{"formula": "alpha-alumina", "case": "hafnium-zinc pair (HfAl–ZnAl), charge state 0", "xc": "DFT-r2SCAN", "remark": "such values missed their lab check", "initial-state O 1s core-level shift (CLS) in binding energy vs. pristine bulk, mean over 3 atoms 1.6 Å from the defect centre [eV]": -0.08, "initial-state O 1s core-level shift (CLS) in binding energy vs. pristine bulk, mean over 3 atoms 2.7 Å from the defect centre [eV]": -0.20, "initial-state O 1s core-level shift (CLS) in binding energy vs. pristine bulk, mean over 3 atoms 3.0 Å from the defect centre [eV]": 0.30, "initial-state O 1s core-level shift (CLS) in binding energy vs. pristine bulk, mean over 2 atoms 4.6 Å from the defect centre [eV]": -0.15}
{"formula": "gas-phase ion-pair formation e⁻ + CoCp(NCMe) → Co(NCMe)⁺ + Cp⁻ + e⁻", "case": "NCMe: acetonitrile", "xc": "B2GP-PLYP-D3(BJ)//ωB97X-D3(BJ)", "remark": "not checked against measurements; a ground state's spin is unsure; spin-contaminated", "thermodynamic threshold (T = 0 K) [eV]": 6.89}
{"formula": "Ta/Re(0001) (single adatom, B step, triangular microfacet)", "xc": "transition-state theory on r2SCAN+rVV10", "remark": "this method missed its lab check on barriers", "Γ_hop per path for step descent at 25 °C [s⁻¹]": 2.2e-16, "Γ_hop per path for step descent at 100 °C [s⁻¹]": 9.3e-11, "Γ_hop per path for step descent at 250 °C [s⁻¹]": 0.00025, "Γ_hop per path for step descent at 400 °C [s⁻¹]": 0.89}
{"formula": "a-InGaZnO4 cooled at a rate of 270 × 10¹² K/s", "case": "O atom (neighbours Ga at 1.99 Å (which has 5 O), In at 2.06 Å (4 O), In at 2.07 Å (5 O); 3.16 Å from the defect) at an O vacancy (charge 0; the missing O was bonded to 2 In, 1 Ga and 1 Zn; nearest metals Zn at 1.8 Å, In at 1.9 Å, In at 2.7 Å, Ga at 3.3 Å and Ga at 3.5 Å), 1 eV smearing, energy calibration from the experimental ZnO peak position", "xc": "r2SCAN with half a core hole", "remark": "not checked against measurements; a learned potential made the glass; includes a lasting rearrangement of the glass", "O K-edge absorption cross section at the 1st of 3 peaks [Mb]": 1.01, "σ_peak (O K-edge, 2nd of 3 peaks) [Mb]": 0.89, "O K-edge NEXAFS cross section at the 3rd of 3 maxima [Mb]": 0.77}
{"formula": "HfO2(-111) (monoclinic, clean surface)", "case": "C atom (bonded to H and 2 C, and to Hf of the surface; one of 3 alike) of intact adsorbed MgCp2, θ = 0.76 nm⁻²", "xc": "r2SCAN ΔSCF on r2SCAN+rVV10 geometries", "remark": "not checked against measurements; partly dissociated, with a bond stretched by over 18%", "ΔE_B(C 1s) relative to C bound to H, 2 C and Mg in the free Mg(C5H5)2 molecule [eV]": -0.84, "initial-state C 1s core-level binding-energy shift (reference: C bonded to H, 2 C and Mg in gaseous MgCp2) [eV]": 0.48, "final-state (screening) contribution to the C 1s binding-energy shift relative to C bonded to H, 2 C and Mg in gaseous MgCp2 [eV]": -1.32}
{"formula": "perovskite SrTiO3 with 4 Nd for Sr and 4 Al for Ti in 8 formula units", "case": "one quasi-random cell, stress-free, space group Cc, pseudocubic axes a ≤ b ≤ c, single domain at 0 K and fixed strain", "xc": "r2SCAN+rVV10 with PBEsol's Born charges and ε∞", "remark": "this method missed its lab check; omits the quantum motion that keeps real SrTiO3 non-polar", "lowest eigenvalue of ε(0)": 35.6, "middle principal value of the diagonalised static permittivity tensor": 38.8, "maximum principal static relative permittivity": 49.4}
{"formula": "diamond cubic silicon", "case": "gallium-zinc pair (GaSi–ZnSi), spin state with total moment 1 μB for defect charge 0 and 0 μB for defect charge -1", "xc": "DFT-HSE06", "remark": "such energies were too low in their lab check", "vertical transition energy for radiative electron capture, initial charge state 0 [eV]": 0.83, "vertical excitation energy from the defect level to the CBM, initial charge state -1 [eV]": 0.97, "vertical photoluminescence energy for hole capture at charge -1 [eV]": 0.17, "vertical hole photoionization energy of the defect in charge state 0 [eV]": 0.31}
{"formula": "perovskite BaTiO3 with 1 In_Ti and 1 Nb_Ti substitutions in 8 formula units", "case": "minimum-energy configuration among those sampled, fully optimized, Cm symmetry, a ≤ b ≤ c in pseudocubic notation", "xc": "DFT (LDA)", "remark": "not checked against measurements", "unit-cell dimension a [Å]": 3.978, "b [Å]": 3.978, "lattice parameter c [Å]": 4.022, "volume per f.u. [Å^3]": 63.65, "mean interoctahedral B–X–B bond angle [degrees]": 174.2, "maximum absolute deviation of the lattice angles α, β, γ from 90° [degrees]": 0.1}
{"formula": "fluorite ceria", "case": "cerium-site vanadium", "xc": "DFT-HSE06", "remark": "less sure for a partly filled d or f shell; r2SCAN misplaces the host's 4f levels; the host's gap may be too narrow; this method missed its lab check", "E(2+/+) - E_VBM [eV]": 0.61, "E_CBM - E(2+/+) [eV]": 3.02, "E(+/-) - E_VBM [eV]": 2.96, "E_CBM - E(+/-) [eV]": 0.67}
{"formula": "HfSSe/SnS2 heterobilayer (top/bottom) in AbC/BaC stacking, upper layer Se-Hf-S bottom to top", "case": "stacking written from the bottom layer up, anion sites capitalized, lattice mismatch fully accommodated by strain", "xc": "rev-vdW-DF2", "remark": "not checked against measurements; sensitive to the choice of valence shells", "ΔE vs. AbC AcB stacking [meV per unit cell]": -8.10, "interlayer spacing d (between the facing atomic planes) [Å]": 3.006}
{"formula": "α-cristobalite SiO2(101) with 4.9 single silanols per nm²", "case": "C atom (in a molecule with no bond to the surface; bonded to 3 H and C) of intact adsorbed RuCpEt(CO)2, coverage 0.61 per nm²", "xc": "PBEsol ΔSCF on r2SCAN+rVV10 geometries", "remark": "not checked against measurements", "core-level C 1s binding-energy shift (relative to C bonded to 3 H and C in gaseous RuCpEt(CO)2) [eV]": 0.19}
{"formula": "Bi at the Σ13 (510)[001] symmetric tilt grain boundary in bcc Mo", "case": "area per solute atom of 0.76 nm²", "xc": "RPBE", "remark": "only its sign in r2SCAN was checked against measurements", "ΔW_sep per solute atom (Rice-Wang), solute at the most stable site of either fracture surface, negative for embrittlement [eV]": -2.63}